[r2SCAN+rVV10] amorphous SnO2, one H2O molecule, at one cell's lowest site, centred 1.91 Å from the nearest atom of the undisturbed glass, closest contact H to O 1.34 Å, at rest (remark: a learned potential made the glass; for the intact gas, which may also react with the glass): harmonic wavenumber of the guest with the glass held still (highest mode) = 3040 cm-1, harmonic wavenumber of the guest with the glass held still (2nd highest mode) = 1910 cm-1, harmonic wavenumber of the guest with the glass held still (3rd highest mode) = 1620 cm-1, harmonic wavenumber of the guest with the glass held still (4th highest mode) = 1260 cm-1, harmonic wavenumber of the guest with the glass held still (5th highest mode) = 1010 cm-1, harmonic wavenumber of the guest with the glass held still (6th highest mode) = 890 cm-1
[hybrid DFT (HSE06)] gallium vacancy near the heterointerface of pseudomorphic Al0.25Ga0.75N grown on GaN(0001), 3.5 Å into the Al0.25Ga0.75N from interface 2, the N face, (000-1), of GaN against Al0.25Ga0.75N, at a site bonded to 4 N, Fermi level at the VBM of GaN, against α-Ga (remark: one site in one model; a hybrid's energy for a metal is a doubtful reference; not checked against measurements): formation energy (charge 0) = 7.85 eV, formation energy (charge -1) = 9.20 eV, formation energy (charge -2) = 10.90 eV, formation energy (charge -3) = 13.01 eV
[hybrid DFT (HSE06)] SiO2/Si3N4, N atom (bonded to 3 Si at 1.70 to 1.76 Å; 2.9 Å from the defect's centre; 6.2 Å into the amorphous Si3N4 from the other interface) at an N vacancy (charge 0; spin moment 1 μB; 6.2 Å into the amorphous Si3N4 from the interface) in a stack (remark: one small model of the interface): intrinsic-atomic-orbital (IAO) charge of N (ground state) = -1.13 e
[HISS] gallium arsenide, Ga vacancy next to As-site S (V(Ga)–S(As)), net spin 2 μB at charge 0 and 1 μB at charge -1 (remark: the spin is unsure; such values missed their lab check): vertical emission energy if radiative (electron capture at charge 0) = 0.98 eV, vertical photoionization energy (electron release from charge -1) = 1.57 eV, vertical emission energy if radiative (hole capture at charge -1) = 0.15 eV, vertical photoionization energy (hole release from charge 0) = 0.73 eV
[harmonic transition-state theory on rev-vdW-DF2] reaction Mo((CH3)3CN)2(N(CH3)2)2* → Mo((CH3)3CN)2(N(CH3)2)* + N(CH3)2* on Mo(321) precovered with 3.0 N(CH3)2 per nm², 1.67 nm² cell (remark: this method missed its lab check on clean surfaces' barriers; any barrier to entering the layer is left out; may be too fast, as any rise to the separated fragments isn't counted): log10 of the reaction probability per collision from the gas (300 °C, if the layer doesn't block it) = -16.6
[r2SCAN with half a core hole] amorphous InGaZnO4 of low density (4.75 g/cm³), O atom (neighbours Zn at 1.98 Å (which has 4 O), In at 2.10 Å (4 O), Zn at 2.11 Å (4 O), In at 2.17 Å (5 O); 2.49 Å from the defect) at an O vacancy (charge +2; the missing O was bonded to 1 In, 1 Ga and 1 Zn; nearest metals Ga at 2.1 Å, In at 2.5 Å, Zn at 2.5 Å, In at 3.3 Å and Ga at 3.4 Å) (remark: such values missed their lab check; a learned potential made the glass): shift of the onset of the O K-edge absorption (relative to the same atom without the defect) = -0.10 eV, shift of the centroid of the O K-edge absorption (relative to the same atom without the defect) = -0.44 eV
[optB86b-vdW] a bilayer of GaSe-type In2SSe (S-In-In-Se from the bottom) on InSe midway between AbbA BaaB and AbbA CbbC stacking, sites lettered from the bottom, anions in capitals, strained to a common lattice (remark: not checked against measurements): electrostatic potential step (vacuum above minus below) = 179.0 mV
[r2SCAN+rVV10] shorted parallel-plate capacitor made of (0001)-oriented WZ Al0.86B0.14N and (111)-oriented, nitrogen-terminated TiN electrodes, 8 cation planes thick, ordered alloy with zigzag chains of the rarer cation, rock-salt TiN strained to fit the film, single domain (remark: not checked against measurements): mean out-of-plane polar cation-anion offset in the bulk = 0.56 Å
[LAK on r2SCAN geometries] amorphous indium gallium oxide with an atomic In:Ga ratio of 1:2, O atom (bonded to 2 In and 2 Ga at 1.85 to 2.46 Å), defect-free, quenched sample 7 (remark: such values missed their lab check; a learned potential made the glass): quadrupole coupling C_Q of ¹⁷O = -3.14 MHz
[DFT (r2SCAN)] zinc oxide, Zn-site vanadium, in its lowest form at each charge (remark: not checked against measurements): lowest principal value of the elastic dipole (positive if it expands the crystal) (charge +1, Fermi level at the valence band top) = 1.8 eV, middle principal value of the elastic dipole (positive if it expands the crystal) (charge +1, Fermi level at the valence band top) = 3.5 eV, highest principal value of the elastic dipole (positive if it expands the crystal) (charge +1, Fermi level at the valence band top) = 3.5 eV
[r2SCAN+rVV10] short-circuited CoSi2(001)/ZrO2(001)/CoSi2(001) capacitor with a ferroelectric Pca2_1 film and Co-terminated electrodes, 8 cation planes thick, fluorite-type CoSi2 strained to fit the film, abrupt single-domain model, polarization counted from cubic fluorite, polarized from bottom to top, with one O moved from the film's outermost layer into the electrode at the bottom interface, one per 53 Å², neutral cell, planes counted from the interface that the polarization points away from (remark: not checked against measurements): density of states at the Fermi level in cation plane 7 = 0.0094 per eV per cation, density of states at the Fermi level in cation plane 8 = 0.13 per eV per cation
[binary-encounter-Bethe (BEB) theory on G0W0 levels//ωB97X-D3(BJ)] gaseous Cu(NMe2), name: (dimethylamido)copper (remark: not checked against measurements): total electron-impact ionization cross section at 8 eV = 0.168 Å², total electron-impact ionization cross section at 10 eV = 0.623 Å², total electron-impact ionization cross section at 12 eV = 1.28 Å², total electron-impact ionization cross section at 15 eV = 2.66 Å², total electron-impact ionization cross section at 20 eV = 5.36 Å², total electron-impact ionization cross section at 30 eV = 9.14 Å²